orthorhombic perovskite SrMoO<sub>3</sub> (Imma), ε_[001] = -0.75%, uniaxial by HSE12+SOC (remark: doubtful) => density of states within about 0.2 eV of the Fermi level 0.327 states/eV per atom
NbBSe (R-3m) by r2SCAN+rVV10 => density of states within about 0.2 eV of the Fermi level 0.220 states/eV per atom
CoCuAuNi<sub>2</sub> (P4mm) by HISS => density of states within about 0.2 eV of the Fermi level 0.283 states/eV per atom, spin polarisation near the Fermi level -28.71 %, largest spin moment on one atom 2.326 μB
Ca3ZnO (Pm-3m), +1% biaxial strain in the (110) plane by DFT (r2SCAN) => density of states within about 0.2 eV of the Fermi level 0.553 states/eV per atom, energy relative to the unstrained cell 1.485 meV/atom, mean in-plane stress, positive in tension 1.077 GPa
Cr<sub>2</sub>Ni<sub>2</sub>AgAu<sub>3</sub> (Fmmm), using the Cr<sub>2</sub>Pd<sub>2</sub>AgAu<sub>3</sub> cell parameters by DFT (r2SCAN) => density of states within about 0.2 eV of the Fermi level 0.743 states/eV per atom, spin polarisation near the Fermi level 35.13 %, shear modulus (Hill average) 33.61 GPa, Young's modulus (Hill average) 89.80 GPa, largest spin moment on one atom 3.852 μB, Poisson's ratio (Hill average) 0.336
YNi2B2 (Fddd) by optB88-vdW => density of states within about 0.2 eV of the Fermi level 0.556 states/eV per atom
LaFeSi<sub>3</sub> (I4mm), ε_[110] = -4.5%, uniaxial by SCAN => density of states within about 0.2 eV of the Fermi level 0.434 states/eV per atom
Ni<sub>2</sub>CoAl<sub>3</sub> (P4/mmm) by PBEsol+SOC => density of states within about 0.2 eV of the Fermi level 0.499 states/eV per atom
CePtSi (I4<sub>1</sub>md) by rVV10+SOC => density of states within about 0.2 eV of the Fermi level 2.243 states/eV per atom
NiCu<sub>6</sub> (R-3) by DFT (PBEsol) => density of states within about 0.2 eV of the Fermi level 0.381 states/eV per atom, shear modulus (Hill average) 65.65 GPa, Young's modulus (Hill average) 175.4 GPa, elastic constant C11 291.2 GPa, elastic constant C12 132.6 GPa, elastic constant C13 110.2 GPa
AgSe (I4/m), under uniaxial strain of +2.4% in the [001] direction, other dimensions fixed by DFT (r2SCAN) => density of states within about 0.2 eV of the Fermi level 0.355 states/eV per atom, energy relative to the unstrained cell 5.370 meV/atom, uniaxial stress, positive in tension 2.875 GPa
TaPt (Pmma) by r2SCAN+rVV10 => density of states within about 0.2 eV of the Fermi level 0.757 states/eV per atom, mean Fermi velocity 4.140 10⁵ m/s